PdO2 (space group P63mc) by rev-vdW-DF2 (remark: doubtful: two programs disagree under rev-vdW-DF2) -> directionally averaged hole effective mass (harmonic mean) 4.040 m0
Mg2HgZn3S6 (space group P3m1) by DFT-HSE06 -> calculated min. direct gap 2.104 eV, directionally averaged hole effective mass (harmonic mean) 0.576 m0